Computed values

| Compound | Space group | Functional | Remark | Result |
|---|---|---|---|---|
| Ag$_{3}$Ir$_{3}$Mo$_{2}$W$_{4}$ | Pm | vdW-DF | - | density of states within about 0.4 eV of the Fermi energy 0.669 states/eV per atom |
| Sn$_{3}$CuO$_{4}$ | I4mm | MACE-MPA-0 (machine-learned potential) | doubtful: it includes the strain energy of another functional's geometry | heat of formation -1.20 eV per atom |